{"compound": "diamond cubic Si", "system": "Zn_Si–V_Si, charge 0, atom: Zn with 6 Si at 2.75 Å, part of the defect", "method": "r2SCAN ΔSCF", "remark": "such values missed their lab check, which had only other elements; one k-point can split like atoms by about 0.3 eV", "initial-state component of the Zn 2p XPS chemical shift, referenced to zinc substituting for silicon in the -2 charge state [eV]": 1.10}